Computed values

Task: estimate the PBEsol result for diffusion of Zn along the fcc Cu Σ5 (310)[001] symmetric tilt GB (remark: the same calculation in r2SCAN missed its lab check).
Answer: segregation energy relative to the most stable site in bulk Cu (negative = favourable) -0.19 eV